Computed values

r²SCAN+rVV10 gives I4/mmm HfH2(101) on F-43m InAs(110) a minimum interfacial distance of 2.49 angstrom and a dipole-induced potential shift at the interface of -0.68 eV. r²SCAN gives a crystalline Pt₃W/alumina stack (remark: a learned potential made the glass; this method failed its lab check) an effective work function of the metal on the dielectric of 5.323 eV. r²SCAN+rVV10 gives the C2/c zirconium molybdate (001)/P2₁/c strontium metaniobate (010) interface an ideal work of separation of 0.83 J/m², a minimum interfacial distance of 1.95 angstrom and a dipole-induced potential shift at the interface of 0.74 eV. r²SCAN+rVV10 gives the Pbcn ditungsten carbide (010)/P6₃mc zinc oxide (101̄0) interface a minimum interfacial distance of 1.97 angstrom and a dipole-induced potential shift at the interface of 0.25 eV. a dielectric-dependent hybrid with spin–orbit coupling gives the lead zirconate–LaScₓIn₁₋ₓO₃ (x = 0.75) heterointerface (substrate: PbZrO₃(001)) (remark: this method failed a lab check: barrier for electrons) a conduction band lineup (LaSc₀.₇₅In₀.₂₅O₃ measured from PbZrO₃) of 2.029 eV. r²SCAN+rVV10 with HSE06 band edges predicts that a Fd3̄m YPt₂(110)/R3̄c Ba₃W₂O₉(112̄3) Schottky contact (remark: this method failed a lab check: a barrier's change between two metals on one substrate) has an Ec − EF at the interface of 0.81 eV and an EF − Ev at the interface of 4.11 eV. r²SCAN with HSE06 band edges predicts that a PdCoO₂/germanium(111) stack (remark: this method failed its lab check) has an Ec − EF at the interface of 0.65 eV and an EF − Ev at the interface of 0.00 eV. r²SCAN+rVV10 predicts that Fm-3m ZrN(100) on R-3c Ga2O3(01-12) (remark: this method failed a lab check: work of separation) has an ideal work of separation of 1.57 J/m².